Computed values

Task: estimate the r2SCAN+rVV10 result for the etch step CF4(g) → CF3 (on 1 Ni) + F (on 1 Si) (CF4 breaking its C-F bond) on (010)-oriented NiSi with a bare surface (Pnma axes, b shorter than a and c) (1.13 nm² cell) (remark: the surface is metastable, as it has a lower form).
Answer: F-C separation at the saddle point (bond broken in the reaction) 1.77 angstrom and lower bound on the magnitude of the transition-state imaginary frequency 679 cm-1

Q: What does r2SCAN+rVV10 give for the etch step CH3F(g) → CH3 (on 1 Pd) + F (on 3 Pd) (CH3F breaking its C-F bond) on bare palladium (111) facet (1.05 nm² cell) (remark: r2SCAN+rVV10's magnetism here may be an artefact)?
A: The F-C separation at the saddle point (bond broken in the reaction) is 1.87 angstrom and the lower bound on the magnitude of the transition-state imaginary frequency is 630 cm-1.

Task: estimate the r2SCAN+rVV10 result for the etch step CH3F(g) → CH3 (on 3 Ti) + F (on 3 Ti) (CH3F breaking its C-F bond) on bare titanium (0001) facet (1.19 nm² cell) (remark: r2SCAN+rVV10's magnetism here may be an artefact).
Answer: F-C separation at the saddle point (bond broken in the reaction) 1.64 angstrom and lower bound on the magnitude of the transition-state imaginary frequency 810 cm-1

Q: What does r2SCAN+rVV10 give for the etch step CH3F(g) → CH3 (on 1 O) + F (on 1 In and 1 Zn) (CH3F breaking its C-F bond) on amorphous InGaZnO$_{4}$ with an unpassivated surface (1.16 nm² cell) (remark: one patch of a glass that a learned potential made)?
A: The F-C separation at the saddle point (bond broken in the reaction) is 2.01 angstrom and the lower bound on the magnitude of the transition-state imaginary frequency is 482 cm-1.

Q: What does r2SCAN+rVV10 give for the etch step CHF3(g) → CHF (on 1 N) + 2 F (each on 1 Si), with the surface's Si-N parted (CHF3 breaking its C-F bond) on bare β-Si3N4(0001) (1.50 nm² cell) (remark: the surface is metastable, as it has a lower form)?
A: The scissile F–C bond length in the transition structure is 2.41 angstrom.

Q: What does r2SCAN+rVV10 give for the etch step CH2F2(g) → CH2F (on 1 Si) + F (on 1 Si) (CH2F2 breaking its C-F bond) on clean Si(100)-p(2×2) surface with buckled dimers (1.18 nm² cell)?
A: The scissile F–C bond length in the transition structure is 1.73 angstrom and the TS imaginary frequency (lower bound) is 417 cm-1.

Q: What does r2SCAN+rVV10 give for the etch step CHF3(g) → CHF2 (on 1 O) + F (on 2 In) (CHF3 breaking its C-F bond) on pristine bixbyite In$_{2}$O$_{3}$(111) (1.78 nm² cell)?
A: The scissile F–C bond length in the transition structure is 2.23 angstrom and the TS imaginary frequency (lower bound) is 487 cm-1.

Q: What does r2SCAN+rVV10 give for the etch step CH3F(g) → CH3 (on 1 N) + F (on 1 Al) (CH3F breaking its C-F bond) on clean AlN(10$\bar{1}$0) surface (0.93 nm² cell)?
A: The scissile F–C bond length in the transition structure is 1.98 angstrom and the TS imaginary frequency (lower bound) is 463 cm-1.